We ran PBEsol on a Sb_{Te} center (site 1 of 2) in monoclinic Zn3SSeTe in Pm (1 in every 4 substituted) (remark: doubtful) and found that its energy of substitution is 1.4 eV.
We ran r²SCAN on Cl substituting for Te in PdTe2 in Pa-3 (1 in 16) (remark: doubtful) and found that its energy of substitution is -0.1 eV.
We ran optB88-vdW on tetragonal Ti2TaGe2 in P4/mbm and found that its D(E) averaged from about 0.4 eV below to about 0.4 eV above EF is 0.539 states/eV per atom.
When a V_{Pd}⁰ center (8-fold site) in tetragonal LaPd2Al4Si in P4/nmm (supercell size: 32 atoms) is calculated with r²SCAN, the average nearest-neighbor outward relaxation at the defect site is -0.059 Å and the maximum change in position of a host atom is 0.060 Å.
We ran r²SCAN on TiMoCo6 in Pmm2 (remark: doubtful) and found that its D(E) averaged from about 0.4 eV below to about 0.4 eV above EF is 0.829 states/eV per atom, its spin polarization near the Fermi level is -42.20 % and its maximum local spin moment is 1.592 Bohr magnetons.
When orthorhombic Mg15CdRh8 in Imm2 is calculated with HSE06, the D(E) averaged from about 0.4 eV below to about 0.4 eV above EF is 0.280 states/eV per atom.
We ran PET-MAD-S 1.6 (machine-learned potential) on rhombohedral Mg3Hf2 in R-3m and found that its Hill shear modulus is 20.55 GPa, its polycrystalline Young's modulus (Hill) is 54.72 GPa, its C11 is 104.5 GPa, its C12 is 37.36 GPa, its C13 is 21.84 GPa and its C33 is 114.9 GPa.
We ran HSE06 on a V_{In}⁰ center (site 2 of 2) in monoclinic In3Ga2P5 in C2 (supercell size: 30 atoms) and found that its calculated widest gap in the density of states around EF is 0.924 eV, its calculated electronic gap between occupied and empty levels is 0.268 eV, its net magnetic moment of the simulation cell (spin only) is 3 Bohr magnetons and its maximum local spin moment is 0.439 Bohr magnetons.